Simulation summary

[the study of adsorption in HSE06 (starting from r2SCAN's structures)] Cu(111) slab: adsorption energy of H by HSE06 = -0.26 eV, adsorption energy of CO by HSE06 = -0.59 eV, adsorption energy of H less that of CO by HSE06 = 0.32 eV
[G0W0 from r2SCAN] GaGeH3CO3 (#2): theoretical band gap by G0W0 = 6.69 eV
[hybrid DFT (HSE06)] MoSeTe (#160): theoretical band gap = 1.11 eV
[r2SCAN+rVV10] CoRb3Se3 (#64): net magnetic moment = 0.00 μB/atom
[DFT (r2SCAN)] TiVO4 (Pca21): bulk modulus = 175 GPa
[DFT (r2SCAN)] Sr9Y2Bi2Se9 (C2/m): theoretical band gap = 1.31 eV
[r2SCAN+rVV10] AgCuTe3Zr (#12): theoretical band gap = 0.38 eV
[hybrid DFT (HSE06)] Ba2GaO6Ta (#164): theoretical band gap = 5.28 eV
[DFT (r2SCAN)] Sc2SeTe (#160): elongation of the equilibrium shape = 1, flatness of the equilibrium shape = 1.06, share of the equilibrium shape on its main form of face = 76 %, mean surface energy of the equilibrium shape = 0.65 J/m², formation energy of a 5 nm particle = -1.441 eV per atom, sphericity of the equilibrium shape = 0.87
[r2SCAN+U] CuMo11O48Ta12 (#65): largest atomic moment = 1.74 μB, magnetisation = 0.00 T, lead of parallel spins over the best other order = -48 meV per magnetic atom
[DFT (r2SCAN)] Mo2PTi (#121): bulk modulus = 221 GPa
[r2SCAN+U] Cu6GdLa17O36 (#8): shear modulus = 52 GPa, Young's modulus = 137 GPa
[r2SCAN+U] Al2CuO4 (#141): theoretical least direct gap = 1.67 eV
[r2SCAN+U] ilmenite-type CuO3V (#148): density = 5.35 g/cm³, energy above competing phases = 15 meV/atom
[r2SCAN+rVV10] As2CuGaK2 (#84): bulk modulus = 27 GPa
[DFT (r2SCAN)] Y6Mg3O2N2Se6F2 (P-1), (112) surface (remark: on (112), next to N and Y): barrier to splitting adsorbed H2 in r2SCAN = 0.49 eV, barrier to splitting gaseous H2 in r2SCAN = 0.35 eV, energy of H2's fragments side by side in r2SCAN = 0.05 eV, transition-state energy for splitting H2 in r2SCAN = 0.35 eV